{"formula": "Co3Ni5", "sg": "I-4m2, #119", "xc": "LDA", "magnetic moment per atom [μ_B/atom]": 1.0}
{"formula": "SrCo3O4", "sg": "Cmmm, #65", "xc": "WC", "magnetic moment per atom [μ_B/atom]": 0.6}
{"formula": "Na2IrF6", "sg": "P-31m, #162", "case": "-0.5% isotropic strain within the (0001) plane", "xc": "r2SCAN+rVV10", "magnetic moment per atom [μ_B/atom]": 0.1}
{"formula": "MnNi5Cu6", "sg": "Immm, #71", "case": "under an applied pressure of 9 GPa", "xc": "SOGGA11", "magnetic moment per atom [μ_B/atom]": 0.4}
{"formula": "CrCo2Ge", "sg": "P4/mmm", "case": "+1.6% biaxial strain in the (110) plane", "xc": "r2SCAN", "magnetic moment per atom [μ_B/atom]": 1.0}
{"formula": "UCo5Si3", "sg": "P4/mmm, #123", "xc": "PBEsol+SOC", "magnetic moment per atom [μ_B/atom]": 0.2}
{"formula": "Co2FeSi", "sg": "Fm-3m, #225", "case": "applied [001]–[110] shear of +3.6%", "xc": "optPBE-vdW", "magnetic moment per atom [μ_B/atom]": 1.3, "measured": "unstrained Co2FeSi (full Heusler, Fm-3m): saturation moment per atom 1.48 μB"}
{"formula": "FeWO4", "sg": "P-1, #2", "case": "fixed CuWO4 cell", "xc": "PBEsol", "magnetic moment per atom [μ_B/atom]": 0.7}
{"formula": "Mo2Ir3Co3", "sg": "Pm, #6", "xc": "MVS", "magnetic moment per atom [μ_B/atom]": 0.4}
{"formula": "Fe5Si7", "sg": "I4mm, #107", "case": "-3% isotropic strain within the (001) plane", "xc": "TASK", "magnetic moment per atom [μ_B/atom]": 0.4}
{"formula": "MnSiAl2", "sg": "I4/mmm, #139", "xc": "HSE12s", "magnetic moment per atom [μ_B/atom]": 1.0}
{"formula": "UOsGa5", "sg": "P4/mmm", "case": "+3% biaxial strain in the (100) plane", "xc": "r2SCAN", "magnetic moment per atom [μ_B/atom]": 0.0}